At the DFT-PBEsol level, LaAuGa2 [R-3m] (-3% biaxial strain in the (0001) plane) (remark: without LO-TO splitting) shows a top zone-centre optical mode of 204 cm-1.
At the DFT-PBEsol level, NiAu2CuSn2 [Immm] (+1.5% uniaxial strain along [001]) shows a wavenumber of the lowest-lying optical phonon at the Brillouin zone centre (negative if imaginary) of 52.36 cm-1.
At the DFT-r2SCAN level, MgZn2SSe2 [I-4m2] (+3% biaxial strain in the (100) plane) shows a lattice parameter c of 17.57 Å, a crystal density of 4.049 g/cm³, a mean NN distance of 2.452 Å, a d_min(Se–first shell) of 2.468 Å, a maximum distance from Se to its first-shell neighbors of 2.590 Å and a lattice strain Δd/d0 of the (100) planes of -2.026 %.
According to DFT-HSE06, TiAs [P-6m2] has a total magnetic moment per atom of 0.46 Bohr magnetons per atom.